Computed values

r2SCAN+rVV10 predicts that C13H12HgN8 (P-1) has a distance to the convex hull of 318 meV/atom, a cohesive energy Ec of 4.79 eV per atom, a mass per unit volume of 2.33 g/cm3 and a formation energy E_f calculated with spin–orbit coupling (SOC) of 0.131 eV per atom.